DFT results

With SevenNet-l3i5 (machine-learned potential), we obtain for Ta6SeS in Pm-3 (remark: doubtful: the cell and its end members may not have kept one structure) an energy of mixing from Ta3Se and Ta3S in the Pm-3n structure of 3.664 meV/atom.